Simulation summary

- VSe5 in Cmcm, sheet, 1 layer: DFT-LDA magnetic moment per atom 0.16 μ_B/atom
- Y₆Pd₄MgGa in #139: hybrid DFT (HSE06) E_f -0.82 eV/atom
- CuAl₆(101) slab in #139, 8.4 Å thick layer: DFT (r2SCAN) ⟨dNN⟩ 2.637 Å, vertical distance between the film's topmost and bottommost nuclei 7.705 Å, shortest interatomic distance d_min 2.486 Å
- Y₂RhSi₂, (100) film, ≈13-Å-thick layer with the outermost Y substituted by Sc, indices in the ordered crystal's lattice basis: AM05 DOS near EF (about ±0.2 eV) 0.681 states/eV per atom
- Ti₅Mn₄Co in #123, neutral Vac_{Co} center, periodic cell with 40 atoms: DFT (r2SCAN) (remark: doubtful) average displacement of first-nearest-neighbor atoms away from the defect site -0.053 Å, max. displacement of host atoms 0.053 Å
- Li₂FeBr₄ in #65, neutral Vac_{Br} center (4-fold site), 28-atom cell, μi = μi(pure element): r²SCAN+rVV10 (remark: doubtful: the run may have ended in a false, metastable or unconverged electronic or spin state) E_form 3.40 eV
- Ti₃AgTe₆ in #148: PET-OMAD-S (machine-learned potential) min. optical phonon freq. at Γ (imag. as negative) 54.78 cm⁻¹
- Nb₂FeB₂ in #127, Ni_{Fe} center, 1 in every 6 substituted: DFT (PBEsol) unit cell dimension a 5.828 Å, cell parameter along the c axis 3.265 Å, average distance from the dopant site to its 4 nearest neighbors 2.377 Å, atomic volume change ΔΩ/Ω0 0.013 %
- Ca₃Pt₇Al₂ in #12, neutral Al_{Ca} center (20-fold site), 36-atom cell, μi = μi(pure element): DFT (PBEsol) E_form 2.22 eV
- CaPdCuGa2 in I-4m2: DFT-LDA (remark: without LO-TO splitting) highest-frequency Γ mode without LO–TO splitting 236 cm⁻¹
- MgSc2Sn2 in P4/mbm: PET-OMat-S (machine-learned potential) volume 23.6 Å3/atom
- ZrCo₄Pd in #216, neutral Zr_{Pd} center, periodic cell with 24 atoms: DFT (r2SCAN) average displacement of first-nearest-neighbor atoms away from the defect site 0.025 Å, max. displacement of host atoms 0.133 Å